Simulation summary

Sr6AlGaN6 (P-6), neutral H interstitial, 28-atom cell, from the pure elements; PW91 (remark: doubtful: it includes the strain energy of another functional's geometry); defect formation enthalpy ΔH<sub>f</sub> 0.02 eV
AlAsBSb (P1), neutral Al vacancy (V<sub>Al</sub>) (site 3 of 4), 48-atom cell, from the pure elements; PBEsol; defect formation enthalpy ΔH<sub>f</sub> 1.48 eV
aluminium nitride (AlN), neutral N vacancy (V<sub>N</sub>), 36-atom cell, Al-rich; LDA (remark: doubtful: it includes the strain energy of another functional's geometry); defect formation enthalpy ΔH<sub>f</sub> 3.30 eV
Al4PAs3 (Amm2), neutral As interstitial, 64-atom cell, from the pure elements; PBE (remark: doubtful: it includes the strain energy of another functional's geometry); defect formation enthalpy ΔH<sub>f</sub> 3.52 eV
TiW (Pm-3m), neutral antisite W on the Ti sublattice (W<sub>Ti</sub>), 32-atom cell, Ti-rich; r2SCAN; defect formation enthalpy ΔH<sub>f</sub> -1.00 eV
tetragonal silicon(IV) sulfide (I-42d), neutral Si vacancy (V<sub>Si</sub>), 30-atom cell, Si-rich; PBE+D3 (remark: doubtful: it includes the strain energy of another functional's geometry); defect formation enthalpy ΔH<sub>f</sub> 4.52 eV
Hf2TiSe6 (C2/m), neutral Se interstitial, 27-atom cell, from the pure elements; r2SCAN+D3(BJ); defect formation enthalpy ΔH<sub>f</sub> 1.59 eV
GeHfN<sub>8</sub>Si<sub>4</sub> (I-4), neutral Ge self-interstitial (Ge<sub>i</sub>), 28-atom cell, from the pure elements; PBEsol; defect formation enthalpy ΔH<sub>f</sub> 4.89 eV
TaMoSSe3 (P3m1), neutral Se vacancy (site 2 of 3), 24-atom cell, from the pure elements; PBE+D3(BJ); defect formation enthalpy ΔH<sub>f</sub> 2.57 eV
aluminium antimonide (AlSb), neutral Sb vacancy (V<sub>Sb</sub>), 32-atom cell, Sb-rich; PET-OMat-S (machine-learned potential); defect formation enthalpy ΔH<sub>f</sub> 3.33 eV
BaHf<sub>2</sub>O<sub>6</sub>Sr (Cmmm), neutral O vacancy (V<sub>O</sub>) (site 2 of 2), 30-atom cell, from the pure elements; MACE-MPA-0 (machine-learned potential); defect formation enthalpy ΔH<sub>f</sub> 6.51 eV
CdF<sub>6</sub>Sn (R-3), neutral Sn self-interstitial (Sn<sub>i</sub>), 32-atom cell, from the pure elements; PBE; defect formation enthalpy ΔH<sub>f</sub> 0.42 eV
NaHF2 (I4/mcm), neutral Na vacancy, 32-atom cell, from the pure elements; RPBE (remark: doubtful: it includes the strain energy of another functional's geometry); defect formation enthalpy ΔH<sub>f</sub> 6.09 eV
Ti4C3N (Pm-3m), neutral Ti vacancy (next to 4 C and 2 N), 32-atom cell, from the pure elements; PBEsol; defect formation enthalpy ΔH<sub>f</sub> 7.33 eV
O<sub>8</sub>Si<sub>2</sub>TaY (I-4), neutral Si vacancy (V<sub>Si</sub>) (site 1 of 2), 24-atom cell, from the pure elements; AM05 (remark: doubtful: it includes the strain energy of another functional's geometry); defect formation enthalpy ΔH<sub>f</sub> 13.43 eV
Bi3TeSe2 (P3m1), neutral Se vacancy (site 3 of 4), 36-atom cell, from the pure elements; r2SCAN+D4 (remark: doubtful: it includes the strain energy of another functional's geometry); defect formation enthalpy ΔH<sub>f</sub> 2.29 eV
AgAsBiI (R3m), neutral antisite I on the Bi sublattice (I<sub>Bi</sub>), 28-atom cell, from the pure elements; PET-OMAD-S+D3(BJ) (machine-learned potential); defect formation enthalpy ΔH<sub>f</sub> 0.29 eV
germanium (Ge), neutral single vacancy (V<sub>Ge</sub>), 32-atom cell, from the pure elements; r2SCAN+rVV10 (remark: doubtful); defect formation enthalpy ΔH<sub>f</sub> 3.09 eV [experiment: Ge (Fd-3m): vacancy formation energy = 2.01 eV (from quenched-in thermal acceptors, quenching and annealing)]
Ge<sub>2</sub>Si (P3m1), neutral Si vacancy (V<sub>Si</sub>) (next to 4 Ge), 36-atom cell, Si-rich; PBE; defect formation enthalpy ΔH<sub>f</sub> 2.24 eV
PbSb2O6-type strontium metaantimonate (P-31m), neutral Sb vacancy (V<sub>Sb</sub>), 27-atom cell, from the pure elements; PBEsol (remark: doubtful: it includes the strain energy of another functional's geometry); defect formation enthalpy ΔH<sub>f</sub> 13.66 eV
AuAg2 (Cm), neutral Ag vacancy (site 2 of 8), 36-atom cell, Au-rich; LDA (remark: doubtful: it includes the strain energy of another functional's geometry); defect formation enthalpy ΔH<sub>f</sub> 1.30 eV
C<sub>3</sub>Nb<sub>2</sub>Ta (I4/mmm), neutral C vacancy (V<sub>C</sub>) (next to 2 Nb and 4 Ta), 30-atom cell, from the pure elements; PBE; defect formation enthalpy ΔH<sub>f</sub> 0.51 eV
NbWTi2O8 (Pm), neutral O vacancy (site 3 of 8), 24-atom cell, from the pure elements; PBEsol (remark: doubtful: it includes the strain energy of another functional's geometry); defect formation enthalpy ΔH<sub>f</sub> 6.07 eV
Al6Sb5As (Pm), neutral Sb vacancy (site 2 of 5), 24-atom cell, from the pure elements; LDA (remark: doubtful: it includes the strain energy of another functional's geometry); defect formation enthalpy ΔH<sub>f</sub> 3.80 eV